Computed values

amorphous InGaZnO4 of low density (5.24 g/cm³), O atom (bonded to 1 In and 2 Ga; 2.94 Å from the defect) at interstitial H (charge -1; as a hydroxyl; nearest metals Ga at 2.4 Å, Zn at 2.5 Å, Ga at 2.6 Å, Zn at 2.6 Å and Zn at 3.0 Å) by DFT-r2SCAN (remark: such values missed their lab check; a learned potential made the glass; metals trap two of the electrons, and in HSE06 such forms are almost never as stable as charge +1; includes a lasting rearrangement of the glass) -> quadrupole coupling C_Q of ¹⁷O 4.82 MHz, field-gradient asymmetry η 0.34